Computed values

Q: What does GLLB-SC give for tetragonal NaInTe2 in I4/mcm (pressurized to 0.5 GPa)?
A: The electron band mass is 0.26 m_0.

Q: What does PW91 give for orthorhombic Ti2N2O in Cmc21?
A: The electron band mass is 0.93 m_0.

Q: What does PBE give for rhombohedral LiTaO3 in R-3c (remark: doubtful)?
A: The electron band mass is 0.64 m_0.

Task: estimate the PBEsol result for anti-CdCl2-type Cs2O in R-3m.
Answer: electron band mass 0.35 m_0

Q: What does PBEsol give for trigonal Ga4Al2PAs5 in P3m1?
A: The electron band mass is 0.12 m_0.

Task: estimate the PBE result for tetragonal La2PbS4 in I-42d (uniaxially strained by -1.5% along [110]) (remark: doubtful).
Answer: electron band mass 0.54 m_0

Q: What does GFN1-xTB (tight binding) give for monoclinic GeSi2N4 in Pm (-1.5% biaxial strain parallel to (001))?
A: The electron band mass is 0.93 m_0.

Q: What does LDA give for sulvanite-type Cu3NbS4 (uniaxially strained by +1% along [001])?
A: The electron band mass is 1.19 m_0.

Task: estimate the GFN1-xTB (tight binding) result for monoclinic GeSi2 in Cm ([010] axis strained by +1.6%, remaining dimensions unchanged) (remark: doubtful).
Answer: electron band mass 0.35 m_0

Q: What does PBEsol give for monoclinic In2Al2S5O in C2?
A: The electron band mass is 0.15 m_0.

Task: estimate the PBEsol result for orthorhombic KScZr2O6 in Amm2.
Answer: electron band mass 1.47 m_0

Task: estimate the PBEsol result for monoclinic HfZrTi2S8 in Pm (-3.6% biaxial strain parallel to (001)) (remark: doubtful: the gap is so narrow that the bands may be inverted).
Answer: electron band mass 1.96 m_0

Task: estimate the PBEsol result for B2 RbCl (-0.5% biaxial strain parallel to (110)).
Answer: electron band mass 0.36 m_0
When unstrained RbCl (phase not stated) is measured, the electron mass is 1.03 m_e (polaron mass, at 5 K or lower, cyclotron resonance).

Task: estimate the SCAN result for orthorhombic Ga5P2As2Sb in Imm2.
Answer: electron band mass 0.06 m_0

Task: estimate the PBEsol+D3 result for trigonal Mg3H4O5 in P-3m1 ([1-100] axis strained by +2%, remaining dimensions unchanged).
Answer: electron band mass 0.42 m_0

Q: What does PBEsol give for monoclinic SnGe3SSe3 in Pm?
A: The electron band mass is 0.31 m_0.

Q: What does PBE give for SiO2 in P6422?
A: The electron band mass is 0.52 m_0.
Experiment gives SiO2 (amorphous) an electron mass of 0.5 m_e (film, tunnelling effective mass, thermally grown thin oxide, Fowler-Nordheim tunnelling).

Task: estimate the MS2 result for tetragonal Sr2SnGeF8 in P4mm.
Answer: electron band mass 0.70 m_0

Task: estimate the PW91 result for cubic Na3CuCl4 in P-43m.
Answer: electron band mass 0.43 m_0

Task: estimate the LDA result for rhombohedral InGa3O6 in R3 ((0001)-plane biaxial strain: +3%, cell clamped out of plane).
Answer: electron band mass 0.18 m_0

Q: What does r2SCAN give for cubic NaBaHfBiO6 in F-43m (uniaxially strained by -0.75% along [110]) (remark: doubtful)?
A: The electron band mass is 0.36 m_0.

Q: What does r2SCAN give for tetragonal Rb2FBr in P4/mbm (uniaxially strained by -0.5% along [100])?
A: The electron band mass is 0.42 m_0.

Q: What does LDA give for tetragonal Mg2SnSiN4 in I-4 ([001] axis strained by +1.6%, remaining dimensions unchanged)?
A: The electron band mass is 0.25 m_0.

Task: estimate the TPSS result for Mg3ZnTe4 in P-43m (+2% biaxial strain in the (111) plane, other dimensions held).
Answer: electron band mass 0.17 m_0